rev-vdW-DF2 gives the reaction Rh(Me-amd)(CO)2* + O* → Rh(CH3NC(CH3)NCH2)(CO)2* + OH* on Rh(111) (Me-amd: N,N'-dimethylacetamidinate) a TS C···H distance (bond cleavage) of 1.39 Å, a transition-state H–O distance for the bond being formed of 1.21 Å, a TS imaginary mode frequency with a frozen slab (absolute value) of 1399 cm^-1, a q_Bader(ads) at the TS of -0.92 e and a ZPE correction to Ea,fwd of -0.15 eV.
rev-vdW-DF2 predicts that the reaction cyclo[C(CHCH)CHCHCHCHCH]* + O* → cyclo[C(CHC)CHCHCHCHCH]* + OH* on Ru(0001) has a TS C···H distance (bond cleavage) of 1.47 Å, a transition-state H–O distance for the bond being formed of 1.27 Å, a TS imaginary mode frequency with a frozen slab (absolute value) of 1607 cm^-1, a q_Bader(ads) at the TS of -1.43 e and a ZPE correction to Ea,fwd of -0.13 eV.
rev-vdW-DF2 gives the reaction CCHCHO* → CCHCO* + H* on Cu(111) a TS C···H distance (bond cleavage) of 1.78 Å, a TS imaginary mode frequency with a frozen slab (absolute value) of 513 cm^-1, a q_Bader(ads) at the TS of -0.81 e and a ZPE correction to Ea,fwd of -0.20 eV.
rev-vdW-DF2 gives CH3CH2CH3* dissociation to CH3CH2CH2* + H* on the NiSi(111) surface exposing both Ni and Si a TS C···H distance (bond cleavage) of 1.45 Å, a TS imaginary mode frequency with a frozen slab (absolute value) of 1206 cm^-1, a q_Bader(ads) at the TS of -0.30 e and a ZPE correction to Ea,fwd of -0.14 eV.
rev-vdW-DF2 predicts that the dissociation of adsorbed C2H4 into adsorbed CH2CH and H on Si/Ti-terminated C54 TiSi2(131) (a < b < c setting) (remark: the barrier may be too low, as DFT didn't follow the whole path) has a TS C···H distance (bond cleavage) of 1.52 Å, a TS imaginary mode frequency with a frozen slab (absolute value) of 623 cm^-1, a q_Bader(ads) at the TS of -1.23 e and a ZPE correction to Ea,fwd of -0.15 eV.
rev-vdW-DF2 gives cleavage of hydrogen from surface-bound CH2OH, with CHOH and H both staying adsorbed, on TaSi2(10-12) terminated by silicon a TS C···H distance (bond cleavage) of 1.77 Å, a TS imaginary mode frequency with a frozen slab (absolute value) of 825 cm^-1, a q_Bader(ads) at the TS of -0.96 e and a ZPE correction to Ea,fwd of -0.18 eV.
rev-vdW-DF2 gives Mo(321): cyclo[C(CHC)CCCHCHCH]* → cyclo[C(CC)CCCHCHCH]* + H* a TS C···H distance (bond cleavage) of 1.68 Å, a TS imaginary mode frequency with a frozen slab (absolute value) of 897 cm^-1, a q_Bader(ads) at the TS of -2.66 e and a ZPE correction to Ea,fwd of -0.15 eV.
rev-vdW-DF2 gives CH3* → CH2* + H* on Ir(211) a TS C···H distance (bond cleavage) of 1.57 Å, a TS imaginary mode frequency with a frozen slab (absolute value) of 769 cm^-1, a q_Bader(ads) at the TS of -0.16 e and a ZPE correction to Ea,fwd of -0.09 eV.